Computed values

We ran MACE-MPA-0 (machine-learned potential) on Co3Ni2Si10 in Immm, no. 71 (+2% biaxial strain in the (001) plane) and found that its energy relative to the unstrained cell is 9.438 meV/atom and its mean in-plane stress, positive in tension is 5.452 GPa. When InBN2 in P3m1, no. 156 (at 6 GPa) is calculated with revTPSS, the theoretical band gap is 0.73 eV.